DFT results

| formula | functional | maximum interstitial hole radius, hole centre to nearest atom centre [angstrom] |
|---|---|---|
| antiphase boundary on (1 1 0) with displacement vector 1/2[1 -1 0] in L12 Al3Li | DFT-r2SCAN | 2.00 |